Calculations on fluorine on the tellurium site (F_Te) in SnTe [Pnma, #62] (at the defect's most favorable μ limit) with r2SCAN+rVV10 with HSE06 band edges yield a formation energy at the VBM for charge state +1 of 0.79 eV, a formation energy at the VBM for charge state 0 of 1.25 eV and a formation energy at the VBM for charge state -1 of 1.79 eV.

Calculations on hydrogen at an interstitial site (H_i) in alpha-PbO2-type GeO2 [Pbcn, #60] (at the defect's most favorable μ limit) with r2SCAN with HSE06 band edges yield a formation energy at the VBM for charge state +1 of -2.09 eV and a formation energy at the VBM for charge state 0 of 1.87 eV.

Calculations on a silicon-on-lithium antisite defect (Si_Li) in Li2CdSiS4 [Pmn2_1, #31] (at the defect's most favorable μ limit) with r2SCAN with HSE06 band edges yield a formation energy at the VBM for charge state +3 of -3.17 eV, a formation energy at the VBM for charge state +2 of -1.35 eV, a formation energy at the VBM for charge state +1 of 0.23 eV, a formation energy at the VBM for charge state 0 of 3.09 eV and a formation energy at the VBM for charge state -1 of 6.21 eV.

With r2SCAN+rVV10 with HSE06 band edges, we obtain for a tellurium monovacancy (V_Te) in CsTmZnTe3 [Cmcm, #63] (8f position, fractional coordinates 0, 0.38, 0.55, synthesis conditions most favouring the defect) (remark: further charges may be stable) a formation energy at the VBM for charge state +2 of 0.40 eV, a formation energy at the VBM for charge state +1 of 1.10 eV and a formation energy at the VBM for charge state 0 of 1.66 eV.